transition-state theory on r²SCAN+rVV10 run on amorphous SiO2 with 4.1 OH per 100 Å² of surface, reaction O-H* + RuCpEt(CO)2 → O-RuEt(CO)2* + CpH (RuCpEt(CO)2 = dicarbonyl(cyclopentadienyl)(ethyl)ruthenium) at a full inhibitor layer of (dimethylamino)trimethylsilane (bound by SiMe3(NMe2) + H* → SiC3H9* + C2H7N; 2.8 per nm²), less one molecule per cell,, 1.45 nm² cell, gas at 10 Pa (remark: not checked against measurements; one patch of a glass that a learned potential made; the slab has a lower form; with estimated vibrations) finished: log10(r_net / s⁻¹) per site at 150 °C, competing reactions neglected = -15.4, log10(r_net / s⁻¹) per site at 250 °C, competing reactions neglected = -12.1, log10(r_net / s⁻¹) per site at 350 °C, competing reactions neglected = -10.0
DFT (r2SCAN) run on aluminum nitride, Ni_{Al}, net spin 3 μB at charge 0 and 2 μB at charge -1 (remark: this method missed its lab check) finished: acceptor level (0/-1) above Ev = 2.02 eV, acceptor level (0/-1) below Ec = 2.89 eV
ωB97M-V//r²SCAN+rVV10 run on hydroxylated monoclinic HfO2(-111) with 2.3 terminal and 2.3 bridging OH/nm², reaction O-H* + MoF6 → O-MoF5* + HF (first ligand exchange), 1.31 nm² cell (remark: r2SCAN+rVV10 missed its lab check on barriers; other bonds change too) finished: activation energy from the adsorbed state = 0.96 eV, apparent barrier referenced to separated reactants = -1.88 eV, reverse activation barrier measured from the adsorbed final state = 0.74 eV
r²SCAN-D4//ωB97X-D3(BJ) run on the reactant complex of the gas-phase abstraction TaF5 + SiH3 → TaF4 + SiH3F, doublet (remark: not checked against measurements; strong spin-orbit coupling is left out) finished: enthalpy minus the summed enthalpies of the isolated reactants, all at 298 K = -23.4 kJ/mol
r²SCAN+rVV10 run on clean (0001) facet of Ru, MoCl5 adsorbed, 1.01 nm² cell finished: shortest Mo–Ru distance between the molecule and the surface (Mo in the molecule, Ru in the surface) = 2.47 angstrom, shortest Cl–Ru distance between the molecule and the surface (Cl in the molecule, Ru in the surface) = 2.39 angstrom, maximum relative elongation of the molecule's Mo–Cl bonds on adsorption = 16 %, Q_Bader(adsorbate) = -1.02 e
r²SCAN+rVV10 run on rearranged clean β-Si3N4(0001) following N → 3 F substitution at 5.3 sites/nm², 1.50 nm² cell (remark: a rebuilt layer, which a real surface needn't reach) finished: number of severed backbonds in the slab cell = 3
RPBE run on Re located at the Σ7 (321)[-111] symmetrical tilt grain boundary in body-centred cubic Mo, one solute atom per 0.93 nm² (remark: only its sign in r2SCAN was checked against measurements) finished: solute-induced change in the work of separation per solute atom in the Rice-Wang model, lowest-energy site on either fracture surface (negative = embrittling) = 0.22 eV
r²SCAN+rVV10 run on clean GaAs(110) surface, N atom (in C2H6N; bonded to 2 C, and to Ga of the surface) of the adsorbed product of the step Hf(NMe2)4 → Hf(NMe2)3* + NMe2*, coverage 0.74 per nm² (remark: the product may have lower forms) finished: N-C bond distance = 1.44 angstrom, distance from adsorbate N to the bonded surface Ga atom = 1.87 angstrom, vertical position with respect to the top non-H surface atom prior to adsorption = 1.4 angstrom
HSE06 (partly with r²SCAN force constants) + T-matrix and Boltzmann transport run on 3C-silicon carbide, Gd_{Si}, charge -1, no free-carrier scattering, 1e20 defects/cm³ (remark: the same calculation in r2SCAN missed its lab check on dopants that give free carriers; from a small supercell, whose images affect the defect strongly) finished: average defect scattering rate of 2 THz phonons from mass contrast alone = 2.0 ns⁻¹, average defect scattering rate of 3 THz phonons from mass contrast alone = 20 ns⁻¹, average defect scattering rate of 4 THz phonons from mass contrast alone = 250 ns⁻¹, average defect scattering rate of 6 THz phonons from mass contrast alone = 180 ns⁻¹, average defect scattering rate of 8 THz phonons from mass contrast alone = 71 ns⁻¹, average defect scattering rate of 12 THz phonons from mass contrast alone = 62 ns⁻¹
rev-vdW-DF2//r²SCAN+rVV10 run on H-terminated Si0.75Ge0.25(001)-(2×1) apart from the reaction site, pseudomorphically strained to Si (−1.0%), reaction SiHCl3(g) → SiHCl2* + Cl* (dissociative adsorption) at the two atoms of one dimer (bare Si and bare Si), 2.36 nm² cell (remark: r2SCAN+rVV10 missed its lab check on barriers; one random arrangement of the alloy) finished: activation energy from the adsorbed state = 0.21 eV, apparent barrier referenced to separated reactants = -0.14 eV, activation energy for the back reaction = 2.08 eV, overall energy barrier (largest rise from any state to a later one) = 0.21 eV
harmonic transition-state theory on optB88-vdW//rev-vdW-DF2 run on the reaction Ni(CH3N(CH3)CH2C(CH3)O)* → Ni* + CH3N(CH3)CH2C(CH3)O* on Al/Ni-terminated NiAl(110) (remark: the same calculation in rev-vdW-DF2 missed its lab check on barriers) finished: log10 of the forward rate coefficient in s⁻¹ at 200 °C = 1.2, log10 of the forward rate coefficient in s⁻¹ at 300 °C = 2.9, log10 of the forward rate coefficient in s⁻¹ at 400 °C = 4.2, common logarithm of the rate constant of the back reaction in s⁻¹ per site, at 300 °C and unit coverages = 6.8
r²SCAN+rVV10 on rev-vdW-DF2 geometries run on hydrogen-terminated silicon (111) surface with a single hydrogen atom on every outermost silicon atom, ordered monolayer of the alkene C14H25F3 (Si-H* + R-CH=CH2 → Si-CH2CH2R*, R = 12,12,12-trifluorododecyl), 3.13 molecules per nm², 2 per cell (remark: not checked against measurements) finished: reaction energy per molecule relative to the uncoated surface and gas-phase molecules (negative = favorable) = -2.39 eV
ωB97M(2)//PBE0-D3(BJ) run on gas-phase reaction In(OEt)3 → In(OH)(OEt)2 + C2H4 (remark: not checked against measurements) finished: one-step enthalpic barrier at 298 K = 253.4 kJ/mol
DFT (r2SCAN) run on layered hexagonal AlN kept flat, O substituting on 12.5% of the anion sites, with vacancies on 4.17% of the cation sites compensating, stress-free, Al46N42O6 cell (remark: not checked against measurements) finished: relative energy with respect to the wurtzite phase = 191.8 meV per formula unit
DFT (r2SCAN) run on InGaZnO4 with an amorphous structure, In atom (bonded to 6 O; 3.50 Å from the defect) at interstitial H (charge -1; as H on metal; nearest metals Zn at 1.6 Å, Zn at 1.8 Å, Ga at 2.6 Å, Zn at 2.7 Å and In at 3.2 Å) (remark: such values missed their lab check, which had only other elements; a learned potential made the glass; usually not the lowest form at this charge) finished: ¹¹⁵In nuclear quadrupole coupling constant (C_Q) = -118 MHz, electric field gradient asymmetry parameter = 0.57
transition-state theory on HSE06-D3(BJ)//r²SCAN+rVV10 run on otherwise bare GaN(10-10), reaction CH3* + H* → CH4(g) (recombinative desorption) at two bonded surface atoms (Sc-CH3 and N-H), 1.32 nm² cell (remark: r2SCAN+rVV10 missed its lab check on barriers) finished: base-10 logarithm of the barrier-crossing rate constant in s⁻¹ at 700 °C = 7.1, base-10 logarithm of the barrier-crossing rate constant in s⁻¹ at 900 °C = 7.9, base-10 logarithm of the barrier-crossing rate constant in s⁻¹ at 1100 °C = 8.6
r²SCAN+rVV10 run on sphalerite-type GaN with Zr occupying 18.8% of the cation sublattice and compensating vacancies occupying 6.25% of it, stress-free, one quasi-random Ga36Zr9N48 cell (remark: not checked against measurements) finished: cell parameter a = 4.560 angstrom
hybrid DFT (HSE06) run on zinc oxide, Vac_{Zn}-N_{O}, charge +1, spin 1, about C1 symmetry, nucleus: O with 4 Zn at 1.93 to 1.99 Å, 3.38 Å from the atom with the most spin finished: p-projected spin magnetization within the atom's PAW sphere = 0.011 electrons
PBE0-D3(BJ)//ωB97X-D3(BJ) run on the gas-phase dissociative electron attachment e⁻ + SnCl2(NH2) → SnCl2⁻ + NH2 (remark: not checked against measurements) finished: 0 K thermochemical threshold energy = -0.33 eV
RPBE + dilute-defect thermodynamics run on titanium disilicide (space group #70), Si_{i}, Si-Si dumbbell on Si's site, lowest such form found, with a the shortest axis and c the longest (remark: not checked against measurements) finished: Arrhenius formation energy at 300 °C at exact stoichiometry = 2.32 eV, Arrhenius formation energy at 300 °C in Si-rich material (0.2 at.% excess Si) = 1.38 eV, Arrhenius formation energy at 300 °C in Ti-rich material (0.2 at.% excess Ti) = 3.09 eV
r²SCAN+rVV10 run on isolated GeO2(100) slab of 6 cation planes built from the α-PbO2-like Pbcn phase, indexed on a 4.3 × 5.3 × 4.8 Å cell, bare (remark: the same calculation in HSE06 missed its lab check; the k-mesh can miss a band edge) finished: bulk-referenced ionization potential (average of the two surfaces) = 9.27 eV
ωB97M-V//ωB97X-D3(BJ) run on gas-phase dissociative electron attachment e⁻ + SiCl3(OSiMe3) → SiCl3⁻ + OSiMe3 (remark: not checked against measurements) finished: 0 K thermochemical threshold energy = 2.89 eV
DFT-PBEsol run on pseudomorphic Zn/Cu(100) (remark: the same calculation in r2SCAN+rVV10 missed its lab check on wetting) finished: layer 1 addition energy per atom, relative to the equilibrium bulk metal (negative: wets) = -0.36 eV, formation energy per atom of monolayer 2 relative to the unstrained bulk metal = 0.04 eV, formation energy per atom of monolayer 3 relative to the unstrained bulk metal = 0.09 eV, surface energy change Δγ at 1 ML, with the film metal referenced to its bulk = -0.90 J/m^2, first-layer binding energy per atom with respect to isolated gas-phase atoms (positive if bound) = 1.94 eV, energy per atom to bury the first monolayer beneath the top substrate layer = 0.21 eV
optB88-vdW//r²SCAN+rVV10 run on amorphous TiO2 with 4.1 OH per 100 Å² of surface, MoCl5 adsorbed on a full inhibitor layer of butanethiol (bound by BuSH + OH* → C4H9S* + H2O; 2.7 per nm²), 1.46 nm² cell (remark: not checked against measurements; one patch of a glass that a learned potential made) finished: molecular E_ads, negative for exothermic adsorption = -1.68 eV